Calculated properties

[DFT-PBE] Pb3SnS2Se2 (space group Pmmm): cell length a = 4.304 Å, unit cell dimension b = 6.071 Å, c lattice constant = 8.612 Å, mass per unit volume = 7.102 g/cm^3, average nearest-neighbor distance = 3.025 Å, distance from lead to the closest atom in its first coordination shell = 3.035 Å
[DFT-PBE] PtNi3Ga4 (space group R3), under biaxial strain of +1.5% in the (0001) plane: cell length a = 6.819 Å, c lattice constant = 8.146 Å, mass per unit volume = 9.871 g/cm^3, average nearest-neighbor distance = 2.456 Å, distance from nickel to the closest atom in its first coordination shell = 2.442 Å, distance from Ni to its farthest first-shell neighbor = 3.015 Å